First-principles data

GGA-PBEsol gives Rh3CoGa4 (space group P4/mmm, tetragonal) a density of states within about 0.4 eV of the Fermi energy of 0.408 states/eV per atom, a spin polarization ratio near the Fermi energy of 4.08 % and a maximum site-projected spin moment of 0.434 Bohr magnetons.
BEEF-vdW predicts that V_{Sc}^0 in Sc3Pd2Zn3 (space group P-62m, hexagonal) (periodic cell with 24 atoms) has a density of states within about 0.4 eV of the Fermi energy of 0.677 states/eV per atom.
TM gives Cl_{Se} (site 4 of 4) in TiSnPt2Se8 (space group P-1, triclinic) (1 out of 16) a density of states within about 0.4 eV of the Fermi energy of 0.256 states/eV per atom.
HSE predicts that V_{Al}^0 (next to 13 Cu and 1 Ru) in RuCu8Al3 (space group P3m1, trigonal) (periodic cell with 48 atoms) has a density of states within about 0.4 eV of the Fermi energy of 0.256 states/eV per atom.